First-principles data

ωB97M-V/C-PCM//B3LYP-D4 gives the cleavage of the Ga–As bond by HCl in water for the Ga(OH)2(H2O)-AsH2 cluster model of GaAs (microsolvated by 3 additional waters, 1 M etchant with its components preassociated, direct no-adduct channel other than the lowest identified) (remark: this method missed its lab check; the metal has fewer neighbors than in many solids, so may react far more easily than its film; the metal may hold too few waters; ωB97M-V's barriers on metals are below measured ones) an effective activation Gibbs energy at 25 °C (maximum rise above the lowest preceding minimum, reactants included) of 103.7 kJ/mol.
PBEsol on r2SCAN+rVV10 geometries gives a (111) rs-MgO/rs-ZnO SL (R-3m structure, 2/2 cation layers per period, no external stress, a ≤ b ≤ c in pseudocubic notation) (remark: not checked against measurements) a site-averaged aa component of the Mg Born effective charge tensor of 2.12 e, a ⟨Z*_bb⟩ of Mg of 2.12 e, an average Born effective charge of Mg along the c axis of 2.12 e, a site-averaged aa component of the Zn Born effective charge tensor of 2.20 e, a ⟨Z*_bb⟩ of Zn of 2.20 e and an average Born effective charge of Zn along the c axis of 2.20 e.
DFT (PBEsol) predicts that the band of the symmetric Mo-Si stretch of SiH bonded to three Mo (one mode per cell) at the reacting site before the step SiH3* → SiH2* + H* (earlier: SiH4 dissociates at its bond to H) on bare Mo(110) (1.1 nm² cell) (remark: such values missed their lab check in r2SCAN+rVV10) has a harmonic frequency of 368 cm⁻¹.
hybrid DFT (HSE06) predicts that Rh on Hf's site in monoclinic HfO2 (space group P21/c) (charge +2, spin 3/2, about C1 symmetry, nucleus: Hf with 7 O at 2.02 to 2.27 Å, 3.88 Å from the atom with the most spin) (remark: hardly checked against measurements for such a metal; a lower, rearranged state exists; the isotropic part lacks core polarization) has a smallest-magnitude principal value of the ¹⁷⁷Hf hyperfine tensor of -5.52 MHz, a ¹⁷⁷Hf A-tensor eigenvalue of intermediate magnitude of -5.56 MHz and a ¹⁷⁷Hf principal hyperfine coupling constant (largest in magnitude) of -6.12 MHz.
DFT (r2SCAN) gives Re at the Σ9 (114)[1-10] symmetric tilt grain boundary in bcc W (most stable site, one solute atom per 0.85 nm²) a d_min(Re-W) at the Re solute of 2.57 angstrom, a Bader charge of the Re solute of -0.93 e and a Voronoi atomic volume of segregated Re of 15.3 Å³.
r2SCAN+rVV10 predicts that zinc blende ZnO doped with 33.3% Mn on the cation sites (cell and ions relaxed to zero stress, single Zn32Mn16O48 SQS cell) (remark: an electronic state is unsure) has a V/N_cation of 24.33 Å³ and a total magnetic moment of the cell (spin only, ferromagnetic initialization) of 80 μB.
r2SCAN on r2SCAN+rVV10 geometries predicts that a free-standing (001) film of 6 cation layers cut from polar orthorhombic (Pca21) ZrO2 (polar axis c, 1×2 cell, with 2 × (OH⁻ added on the positive face and H⁺ added on the negative face) per 53 Å² cell) (remark: not checked against measurements; rough, as the bare film leaves this phase) has a H2O adsorption energy per pair of charges placed on the faces, relative to the clean slab (negative if exothermic) of -0.955 eV.
HISS predicts that C substituting for O, with H added, near the a-SiO2/a-InGaZnO4 interface (distance from interface 1 into the amorphous InGaZnO4: 1.7 Å) (remark: one site in one model; the passivant doesn't stay bonded at the defect; a nearby site is lower; a lower state of another sort isn't counted; includes a wider rearrangement of the stack; an unsure charge correction; its depth differs with its charge; the same calculation in HSE06 missed its lab check) has a (+7/-1) charge transition level above the VBM of amorphous InGaZnO4 of 3.21 eV.